Calculated properties

1. hydrogen at the coincidence-lattice interface of ruthenium (0001) with the nitrogen-terminated (111) face of TiN, one solute per 1.01 nm² of interface, lattice-matched at 16:13 surface cells with a 13.9° twist, mismatch strain of 0.3% and 0.3% taken up by TiN: RPBE (remark: not checked against measurements; an idealized interface, with no sites tried inside the TiN) segregation energy from an interstitial site in bulk Ru (negative if bound) (most stable site) 0.03 eV